Calculated properties

Compound, Case, Functional, Remark, ZPE(TS) − ZPE(adsorbed state) [eV], ZPE(TS) − ZPE(separated reactants) [eV], Zero-point vibrational energy correction to the adsorption energy before reaction [eV], "Zero-point correction to ΔE_r, infinitely separated reactants to product [eV]"
amorphous SiO2 film surface carrying 4.1 fluorine atoms per nm², "etch step (*O)3SiF + Cl2(g) → (*O)2SiClF + *OCl (Cl2 breaking the Si-O back bond), 1.45 nm² cell, Si site starting with one 1.56 Å bond to F and 1.61, 1.62 and 1.63 Å bonds to O", r2SCAN+rVV10, "one patch of a glass that a learned potential made; one site of one small amorphous model; the surface is metastable, as it has a lower form", -0.05, -0.03, 0.02, 0.00